Simulation summary

* monoclinic Ga2O3, Cr interstitial defect: r²SCAN with HSE06 band edges (remark: a lower state may be missing; an unsure finite-size correction) ZPL energy for electron capture by the +4 charge state 2.98 eV, relaxation energy E_rel (electron capture, initial charge +4) 0.93 eV, mean phonon energy Eph for capture of an electron by the +4 charge state 79 meV, classical nonradiative multiphonon (NMP) barrier for electron capture in charge state +4 1.13 eV, emission FWHM at 300 K for electron capture in charge state +4 0.67 eV
* Cu2O (space group Pn-3m), Cu-site Ti: DFT-HSE06 (remark: this method missed its lab check on levels) ZPL energy for electron capture by the +2 charge state 1.56 eV, relaxation energy E_rel (electron capture, initial charge +2) 0.34 eV, mean phonon energy Eph for capture of an electron by the +2 charge state 47 meV, classical nonradiative multiphonon (NMP) barrier for electron capture in charge state +2 1.09 eV, emission maximum assuming radiative electron capture by a center of charge +2 1.22 eV, emission FWHM at 300 K for electron capture in charge state +2 0.35 eV
* wurtzite CdS, Cr interstitial defect: r²SCAN+rVV10 with HSE06 band edges (remark: a lower state may be missing) ZPL energy for hole capture by the +1 charge state 1.18 eV, relaxation energy E_rel (hole capture, initial charge +1) 0.78 eV, average phonon energy ⟨ħω⟩ for hole trapping at a defect of charge +1 17 meV, lower bound on the Huang–Rhys factor S for hole capture in charge state +1 44.8, crossing-point barrier for nonradiative multiphonon hole capture by the center in charge state +1 0.05 eV
* rhombohedral YOF, O-site Si: r²SCAN with HSE06 band edges (remark: an unsure finite-size correction) ZPL energy for hole capture by the +2 charge state 3.66 eV, relaxation energy E_rel (hole capture, initial charge +2) 1.27 eV, average phonon energy ⟨ħω⟩ for hole trapping at a defect of charge +2 59 meV, lower bound on the Huang–Rhys factor S for hole capture in charge state +2 21.6, crossing-point barrier for nonradiative multiphonon hole capture by the center in charge state +2 1.14 eV, emission linewidth at 300 K for hole capture by the +2 charge state 0.71 eV
* cubic perovskite TiSrO3, Sr-site Y: DD-RSH-CAM (remark: this method missed its lab check on levels) ZPL energy for hole capture by the 0 charge state 3.98 eV, relaxation energy E_rel (hole capture, initial charge 0) 0.80 eV, average phonon energy ⟨ħω⟩ for hole trapping at a defect of charge 0 90 meV, lower bound on the Huang–Rhys factor S for hole capture in charge state 0 8.9, crossing-point barrier for nonradiative multiphonon hole capture by the center in charge state 0 3.15 eV, emission peak energy for radiative hole capture in charge state 0 3.18 eV
* anatase TiO2 (space group I41/amd), Ni interstitial defect: r²SCAN with HSE06 band edges (remark: a lower state may be missing) ZPL energy for electron capture by the +3 charge state 1.91 eV, relaxation energy E_rel (electron capture, initial charge +3) 0.73 eV, mean phonon energy Eph for capture of an electron by the +3 charge state 69 meV, Huang–Rhys factor S (lower bound, electron capture, q = +3) 10.6, classical nonradiative multiphonon (NMP) barrier for electron capture in charge state +3 0.48 eV, emission FWHM at 300 K for electron capture in charge state +3 0.56 eV
* 2H-WS2 (space group P63/mmc), Al interstitial defect: DFT-HSE06 (remark: a lower state may be missing; this method missed its lab check on levels) ZPL energy for electron capture by the +2 charge state 1.23 eV, relaxation energy E_rel (electron capture, initial charge +2) 0.03 eV, emission maximum assuming radiative electron capture by a center of charge +2 1.20 eV, emission FWHM at 300 K for electron capture in charge state +2 0.09 eV
* alpha-MoTe2, Te-site H: DFT-HSE06 (remark: this method missed its lab check on levels) ZPL energy for hole capture by the -1 charge state 0.71 eV, relaxation energy E_rel (hole capture, initial charge -1) 0.12 eV, average phonon energy ⟨ħω⟩ for hole trapping at a defect of charge -1 25 meV, lower bound on the Huang–Rhys factor S for hole capture in charge state -1 4.9, crossing-point barrier for nonradiative multiphonon hole capture by the center in charge state -1 0.71 eV, emission peak energy for radiative hole capture in charge state -1 0.59 eV
* MgAl2O4 spinel (space group Fd-3m), Mo on Al's site: r²SCAN with HSE06 band edges ZPL energy for electron capture by the +1 charge state 3.81 eV, relaxation energy E_rel (electron capture, initial charge +1) 1.01 eV, mean phonon energy Eph for capture of an electron by the +1 charge state 89 meV, Huang–Rhys factor S (lower bound, electron capture, q = +1) 11.4, classical nonradiative multiphonon (NMP) barrier for electron capture in charge state +1 1.94 eV, emission FWHM at 300 K for electron capture in charge state +1 0.73 eV
* α-Al2O3 (space group R-3c), Pt on Al's site: DD-RSH-CAM ZPL energy for hole capture by the 0 charge state 5.06 eV, relaxation energy E_rel (hole capture, initial charge 0) 1.70 eV, average phonon energy ⟨ħω⟩ for hole trapping at a defect of charge 0 77 meV, lower bound on the Huang–Rhys factor S for hole capture in charge state 0 22.0, crossing-point barrier for nonradiative multiphonon hole capture by the center in charge state 0 1.66 eV, emission peak energy for radiative hole capture in charge state 0 3.36 eV
* 2H-MoS2, S-site C: DD-RSH-CAM ZPL energy for electron capture by the 0 charge state 0.76 eV, relaxation energy E_rel (electron capture, initial charge 0) 0.10 eV, mean phonon energy Eph for capture of an electron by the 0 charge state 55 meV, Huang–Rhys factor S (lower bound, electron capture, q = 0) 1.7, classical nonradiative multiphonon (NMP) barrier for electron capture in charge state 0 1.16 eV, emission maximum assuming radiative electron capture by a center of charge 0 0.66 eV
* α-Si3N4, Si-site Sr, on the 6c site with 4 N neighbours at a mean 1.74 Å: DD-RSH-CAM (remark: a charge may not be stable) ZPL energy for electron capture by the -1 charge state 3.67 eV, relaxation energy E_rel (electron capture, initial charge -1) 1.02 eV, mean phonon energy Eph for capture of an electron by the -1 charge state 92 meV, Huang–Rhys factor S (lower bound, electron capture, q = -1) 11.2, classical nonradiative multiphonon (NMP) barrier for electron capture in charge state -1 1.71 eV, emission maximum assuming radiative electron capture by a center of charge -1 2.64 eV
* zincblende BP, Ru interstitial defect: DD-RSH-CAM (remark: a lower state may be missing; this method missed its lab check on levels) ZPL energy for electron capture by the +1 charge state 1.31 eV, relaxation energy E_rel (electron capture, initial charge +1) 0.30 eV, mean phonon energy Eph for capture of an electron by the +1 charge state 38 meV, Huang–Rhys factor S (lower bound, electron capture, q = +1) 7.8, classical nonradiative multiphonon (NMP) barrier for electron capture in charge state +1 0.88 eV, emission maximum assuming radiative electron capture by a center of charge +1 1.02 eV
* HfO2 (space group Pca21), C on O's site, on the 4a site with 4 Hf + 3 O neighbours at a mean 2.33 Å: r²SCAN with HSE06 band edges ZPL energy for hole capture by the -2 charge state 3.09 eV, relaxation energy E_rel (hole capture, initial charge -2) 0.93 eV, average phonon energy ⟨ħω⟩ for hole trapping at a defect of charge -2 52 meV, lower bound on the Huang–Rhys factor S for hole capture in charge state -2 17.9, crossing-point barrier for nonradiative multiphonon hole capture by the center in charge state -2 1.24 eV, emission linewidth at 300 K for hole capture by the -2 charge state 0.59 eV
* 3C-SiC (space group F-43m), P interstitial defect: DFT-HSE06 (remark: a lower state may be missing; a charge may not be stable; this method missed its lab check on levels) ZPL energy for hole capture by the +1 charge state 1.21 eV, relaxation energy E_rel (hole capture, initial charge +1) 0.98 eV, average phonon energy ⟨ħω⟩ for hole trapping at a defect of charge +1 43 meV, lower bound on the Huang–Rhys factor S for hole capture in charge state +1 22.6, crossing-point barrier for nonradiative multiphonon hole capture by the center in charge state +1 0.01 eV
* wurtzite GaN (space group P63mc), Ir on Ga's site: DD-RSH-CAM ZPL energy for electron capture by the +2 charge state 1.96 eV, relaxation energy E_rel (electron capture, initial charge +2) 0.66 eV, mean phonon energy Eph for capture of an electron by the +2 charge state 81 meV, Huang–Rhys factor S (lower bound, electron capture, q = +2) 8.2, classical nonradiative multiphonon (NMP) barrier for electron capture in charge state +2 0.63 eV, emission maximum assuming radiative electron capture by a center of charge +2 1.30 eV
* CuAu-I AlGaAs2, Ga-site Ti, an ordered alloy: r²SCAN with HSE06 band edges (remark: this method missed its lab check on levels) ZPL energy for electron capture by the +1 charge state 1.10 eV, relaxation energy E_rel (electron capture, initial charge +1) 0.11 eV, mean phonon energy Eph for capture of an electron by the +1 charge state 33 meV, Huang–Rhys factor S (lower bound, electron capture, q = +1) 3.4, classical nonradiative multiphonon (NMP) barrier for electron capture in charge state +1 2.14 eV, emission FWHM at 300 K for electron capture in charge state +1 0.19 eV
* zincblende GeSi, Ge-site Br: DFT-HSE06 (remark: a lower state may be missing) ZPL energy for hole capture by the 0 charge state 0.73 eV, relaxation energy E_rel (hole capture, initial charge 0) 0.21 eV, average phonon energy ⟨ħω⟩ for hole trapping at a defect of charge 0 20 meV, lower bound on the Huang–Rhys factor S for hole capture in charge state 0 10.9, crossing-point barrier for nonradiative multiphonon hole capture by the center in charge state 0 0.31 eV, emission peak energy for radiative hole capture in charge state 0 0.52 eV
* ZnTe, Ni interstitial defect: DFT-HSE06 (remark: a lower state may be missing; this method missed its lab check on levels) ZPL energy for hole capture by the 0 charge state 1.19 eV, relaxation energy E_rel (hole capture, initial charge 0) 0.28 eV, average phonon energy ⟨ħω⟩ for hole trapping at a defect of charge 0 20 meV, lower bound on the Huang–Rhys factor S for hole capture in charge state 0 14.0, crossing-point barrier for nonradiative multiphonon hole capture by the center in charge state 0 0.73 eV, emission peak energy for radiative hole capture in charge state 0 0.91 eV
* α-quartz GeO2 (space group P3121), Sn on Ge's site: DD-RSH-CAM ZPL energy for electron capture by the +1 charge state 6.54 eV, relaxation energy E_rel (electron capture, initial charge +1) 1.87 eV, mean phonon energy Eph for capture of an electron by the +1 charge state 54 meV, Huang–Rhys factor S (lower bound, electron capture, q = +1) 34.9, classical nonradiative multiphonon (NMP) barrier for electron capture in charge state +1 2.92 eV, emission maximum assuming radiative electron capture by a center of charge +1 4.67 eV
* GaP, P-site Cl: r²SCAN with HSE06 band edges (remark: a charge may not be stable) ZPL energy for hole capture by the +1 charge state 1.48 eV, relaxation energy E_rel (hole capture, initial charge +1) 0.15 eV, average phonon energy ⟨ħω⟩ for hole trapping at a defect of charge +1 30 meV, lower bound on the Huang–Rhys factor S for hole capture in charge state +1 5.0, crossing-point barrier for nonradiative multiphonon hole capture by the center in charge state +1 2.89 eV, emission linewidth at 300 K for hole capture by the +1 charge state 0.22 eV
* Al3YN4 (space group Cm), F interstitial defect, an ordered alloy: r²SCAN with HSE06 band edges (remark: a lower state may be missing) ZPL energy for electron capture by the 0 charge state 2.33 eV, relaxation energy E_rel (electron capture, initial charge 0) 0.88 eV, mean phonon energy Eph for capture of an electron by the 0 charge state 68 meV, Huang–Rhys factor S (lower bound, electron capture, q = 0) 13.0, classical nonradiative multiphonon (NMP) barrier for electron capture in charge state 0 0.59 eV, emission FWHM at 300 K for electron capture in charge state 0 0.62 eV
* MgO, O-site C: DD-RSH-CAM ZPL energy for electron capture by the +1 charge state 4.65 eV, relaxation energy E_rel (electron capture, initial charge +1) 1.39 eV, mean phonon energy Eph for capture of an electron by the +1 charge state 71 meV, Huang–Rhys factor S (lower bound, electron capture, q = +1) 19.7, classical nonradiative multiphonon (NMP) barrier for electron capture in charge state +1 1.90 eV, emission maximum assuming radiative electron capture by a center of charge +1 3.26 eV
* ZrO2 (space group Pca21), Cr on Zr's site: r²SCAN with HSE06 band edges (remark: this method missed its lab check on levels) ZPL energy for electron capture by the 0 charge state 3.42 eV, relaxation energy E_rel (electron capture, initial charge 0) 1.18 eV, mean phonon energy Eph for capture of an electron by the 0 charge state 70 meV, Huang–Rhys factor S (lower bound, electron capture, q = 0) 16.7, classical nonradiative multiphonon (NMP) barrier for electron capture in charge state 0 1.07 eV, emission FWHM at 300 K for electron capture in charge state 0 0.72 eV